| Compound | Space group | Case | Method | Remark | Result |
|---|---|---|---|---|---|
| Zr2TaWC4 | P2/m | neutral Zr vacancy (site 1 of 2), 32-atom cell | r2SCAN | - | near-Fermi-level density of states (DOS, window half-width ≈ 0.4 eV) 0.267 states/eV per atom |
| trigonal RuIr₂Si₂ | P3̄m1, no. 164 | substitutional Pd impurity at the Ir site, 1 out of 12 | HSE06 | - | near-Fermi-level density of states (DOS, window half-width ≈ 0.4 eV) 0.313 states/eV per atom |
| SnSe (tin selenide) | - | atomically thin sheet | BLYP | - | EA 2.96 eV |
| ordered Zr₀.₅Ti₀.₅S₂ | - | substitutional Hf impurity at the Zr site in a sheet, 1 out of 6 | r2SCAN | - | EA 5.68 eV |
| trigonal ULa₂O₆ | P3̄m1, no. 164 | (112̄0) slab, thickness t = 3.9 Å | PBEsol | - | calculated energy band gap 2.07 eV |
| rhombohedral ZrS₂ (zirconium disulfide) | R3̄m, no. 166 | - | LDA | - | volume per atom 21.3 Å^3/atom |
| hexagonal TaSnSe₂ | P6̄m2, no. 187 | (112̄0) slab, thickness t = 6.8 Å | HSE06 | doubtful: it includes the strain energy of another functional's geometry | surface formation energy 0.86 J m⁻² |
| cubic AgGa₇ | Fm3̄m, no. 225 | substitutional Al impurity at the Ga site (next to 12 Ga), 1 out of 28 | LDA | - | near-Fermi-level density of states (DOS, window half-width ≈ 0.4 eV) 0.410 states/eV per atom |
| orthorhombic LiVF₄ | Cmmm, no. 65 | (010) slab, thickness t = 10.0 Å | SevenNet-l3i5 (machine-learned potential) | - | surface formation energy 0.10 J m⁻² |
| WRuCuNi | Pmmm | - | PBEsol | - | volume per atom 12.7 Å^3/atom |
| tetragonal FeBiO₄ | I4₁md, no. 109 | neutral missing O atom (2-fold site), 36-atom simulation cell | PBEsol+DMFT | - | max. long-lived d moment (PM state) 4.553 μB; largest instantaneous d-shell magnetic moment 4.601 μB |
| monoclinic KNaLi₄Ag₂I₈ | Cm, no. 8 | - | PBEsol | - | direction-averaged optical dielectric constant 3.467; polarization-averaged long-wavelength refractive index 1.862 |
| Fe₂Co₄CGe₂ | - | (101) slab, slab thickness ca. 12 Å, Miller indices {111} referred to the underlying cubic lattice | PBEsol | doubtful | workfunction 5.00 eV |
| trigonal ordered ZnS₀.₂₅Se₀.₇₅ | P3m1, no. 156 | neutral Cu interstitial defect, 32-atom simulation cell | PBEsol | doubtful: the moment doesn't fit the electron count, so bands are partly filled on this k-mesh | total magnetic moment per cell 0.667 μB; largest local magnetic moment (spin contribution) 0.113 μB |
| rhombohedral RbScTe₂ | R3̄m, no. 166 | (112̄0) slab, thickness t = 4.3 Å | HISS | - | calculated smallest direct gap 3.012 eV |
| cubic La₂ZnGe | Fm3̄m, no. 225 | - | r²SCAN+D3(BJ) | - | near-Fermi-level density of states (DOS, window half-width ≈ 0.4 eV) 0.652 states/eV per atom |
| tetragonal CoNi₆Sb | P4/mmm, no. 123 | - | SOGGA11 | - | total magnetic moment per atom 0.50 μB per atom |
| CoCu3Ni | Cm | - | EAM (force field) | - | bulk modulus K 129 GPa |
| rhombohedral Ni₂AgSn₄ | R3̄m, no. 166 | (101̄1) slab, thickness t = 10.9 Å | BEEF-vdW | doubtful: it includes the strain energy of another functional's geometry | surface formation energy 0.69 J m⁻² |
| tetragonal Mg₆InSn | P4/mmm, no. 123 | substitutional Tl impurity at the In site, 1 out of 8 | PBEsol | doubtful | near-Fermi-level density of states (DOS, window half-width ≈ 0.4 eV) 0.432 states/eV per atom |
| RhPt12In3 | P4/mmm | neutral Rh-on-In antisite (site 2 of 2), 32-atom cell, from the pure elements | PET-MAD-S 1.6 (machine-learned potential) | - | formation enthalpy 1.61 eV |
| monoclinic Fr₄IrO₄ | C2/m, no. 12 | neutral missing Fr atom (6-fold site), 36-atom simulation cell | PBE0 | not the ground state; doubtful | calculated largest E_g near the Fermi energy 1.719 eV; total magnetic moment per cell 11 μB |
| monoclinic ScIn₂Al₂N₅ | Cm, no. 8 | - | r2SCAN | - | Hill-averaged shear modulus G_H 70.92 GPa; isotropic Young's modulus in the Voigt–Reuss–Hill (VRH) scheme 186.1 GPa; Poisson's ratio (Voigt–Reuss–Hill average) 0.312; speed of sound (longitudinal, polycrystalline) 7.158 km/s; shear sound speed (polycrystalline) 3.742 km/s; θ_D from elastic constants 529.1 K |
| IrPd2AgO6 | R3 | - | SevenNet-0 (machine-learned potential) | - | formation energy per atom -0.40 eV/atom |